- Ga-Zn-O in the amorphous phase (Ga:Zn at. ratio 2:1), Ga atom (with a share of the trapped electrons; neighbours O at 1.85, 1.89 and 1.91 Å; nearest metal Ga at 2.44 Å; 1.5 Å from the defect) at an O vacancy (charge 0; the missing O was bonded to 2 Ga and 1 Zn; nearest metals Ga at 1.2 Å, Ga at 1.5 Å, Zn at 2.7 Å, Ga at 3.5 Å and Zn at 3.6 Å): r²SCAN (remark: such values missed their lab check; a learned potential made the glass; includes a lasting rearrangement of the glass) ⁷¹Ga C_Q -21.6 MHz, EFG tensor asymmetry 0.36
- Ga-Zn-O in the amorphous phase (Ga:Zn at. ratio 1:5), Ga atom (bonded to 4 O; 3.83 Å from the defect) at an O vacancy with one H 2.8 Å away (charge -1; as H on metal; the missing O was bonded to 1 Ga and 2 Zn; the metals nearest to the vacant site are Zn at 1.5 Å, Ga at 1.6 Å, Zn at 1.9 Å, Zn at 3.2 Å and Zn at 3.5 Å): r²SCAN (remark: such values missed their lab check; a learned potential made the glass; metals trap two of the electrons, and in HSE06 such forms are almost never as stable as charge +1) ⁷¹Ga C_Q 16.2 MHz, EFG tensor asymmetry 0.27
- In-Ga-O in the amorphous phase (In:Ga at. ratio 1:5), Ga atom (bonded to 4 O; 3.71 Å from the defect) at interstitial H (charge -1; as H on metal; nearest metals Ga at 1.5 Å, Ga at 2.7 Å, Ga at 2.8 Å, Ga at 2.9 Å and Ga at 3.1 Å): r²SCAN (remark: such values missed their lab check; a learned potential made the glass; usually not the lowest form at this charge) ⁷¹Ga C_Q 19.0 MHz, EFG tensor asymmetry 0.76
- Ga-Zn-O in the amorphous phase (Ga:Zn at. ratio 5:1), Ga atom (bonded to 4 O and 1 H; to 4 O without the defect; 1.78 Å from the defect) at an O vacancy holding two H (charge 0; as two H on metals; the missing O was bonded to 3 Ga; nearest metals Ga at 1.7 Å, Ga at 1.9 Å, Ga at 2.0 Å, Ga at 3.2 Å and Zn at 3.2 Å): r²SCAN (remark: such values missed their lab check; a learned potential made the glass; includes a lasting rearrangement of the glass) ⁷¹Ga C_Q 18.5 MHz, EFG tensor asymmetry 0.56
- a-InGaZnO (In:Ga:Zn = 1:1:2), Ga atom (bonded to 4 O; 3.57 Å from the defect) at an O vacancy with one H 3.1 Å away (charge -1; as H on metal; the missing O was bonded to 2 Ga and 1 Zn; the metals nearest to the vacant site are In at 1.8 Å, Zn at 2.1 Å, Ga at 2.7 Å, In at 3.0 Å and Ga at 3.1 Å): HSE06 on r²SCAN geometries (remark: such values missed their lab check; a learned potential made the glass; it may ionize in a larger cell; metals trap two of the electrons, and in HSE06 such forms are almost never as stable as charge +1) ⁷¹Ga C_Q 21.9 MHz
- In-Ga-O in the amorphous phase (In:Ga at. ratio 1:2), Ga atom (bonded to 4 O; 2.75 Å from the defect) at interstitial H (charge +1; as a hydroxyl; nearest metals Ga at 2.6 Å, Ga at 2.6 Å, Ga at 2.7 Å, Ga at 3.1 Å and In at 3.3 Å): HSE06 on r²SCAN geometries (remark: such values missed their lab check; a learned potential made the glass; includes a lasting rearrangement of the glass; the sign means little, as η is near 1) ⁷¹Ga C_Q -20.7 MHz
- a-InGaZnO (In:Ga:Zn = 1:4:1), Ga atom (bonded to 4 O; 3.45 Å from the defect) at an O vacancy holding one H (charge +1; as H on metal; the missing O was bonded to 3 Ga; nearest metals Ga at 1.8 Å, Ga at 2.0 Å, Ga at 2.5 Å, Ga at 3.4 Å and In at 3.6 Å): r²SCAN (remark: such values missed their lab check; a learned potential made the glass) ⁷¹Ga C_Q -13.0 MHz, EFG tensor asymmetry 0.52
- Ga-Zn-O in the amorphous phase (Ga:Zn at. ratio 1:1), Ga atom (bonded to 4 O at 1.80 to 1.88 Å), melt-quench model no. 4, without defects: r²SCAN (remark: such values missed their lab check; a learned potential made the glass; the sign means little, as η is near 1) ⁷¹Ga C_Q -9.9 MHz, EFG tensor asymmetry 0.98
- amorphous In-Ga-Zn oxide (In:Ga:Zn = 2:3:1), Ga atom (bonded to 5 O at 1.87 to 2.01 Å), defect-free, quenched sample 3: HSE06 on r²SCAN geometries (remark: such values missed their lab check; a learned potential made the glass) ⁷¹Ga C_Q -7.7 MHz
- In-Ga-O in the amorphous phase (In:Ga at. ratio 1:1), Ga atom (bonded to 4 O; 2.98 Å from the defect) at interstitial H (charge -1; as H on metal; nearest metals Ga at 1.5 Å, Ga at 2.6 Å, Ga at 2.9 Å, In at 2.9 Å and Ga at 3.0 Å): HSE06 on r²SCAN geometries (remark: such values missed their lab check; a learned potential made the glass; usually not the lowest form at this charge; includes a lasting rearrangement of the glass) ⁷¹Ga C_Q -13.5 MHz
- amorphous Ga$_2$O$_3$ (a-Ga$_2$O$_3$), Ga atom (bonded to 4 O; 3.00 Å from the defect) at an O vacancy holding one H (charge -1; as H on metal; the missing O was bonded to 3 Ga; nearest metals Ga at 1.7 Å, Ga at 1.9 Å, Ga at 2.1 Å, Ga at 3.1 Å and Ga at 3.3 Å): LAK on r²SCAN geometries (remark: such values missed their lab check; a learned potential made the glass; metals trap two of the electrons; includes a lasting rearrangement of the glass) ⁷¹Ga C_Q 20.6 MHz
- a-InGaZnO (In:Ga:Zn = 1:2:1), Ga atom (bonded to 4 O; 3.17 Å from the defect) at an O vacancy holding one H (charge -1; as H on metal; the missing O was bonded to 2 Ga and 1 Zn; nearest metals Ga at 1.4 Å, Ga at 2.1 Å, Zn at 2.6 Å, Ga at 2.9 Å and Ga at 3.1 Å): HSE06 on r²SCAN geometries (remark: such values missed their lab check; a learned potential made the glass; it may ionize in a larger cell; metals trap two of the electrons, and in HSE06 such forms are almost never as stable as charge +1) ⁷¹Ga C_Q 22.9 MHz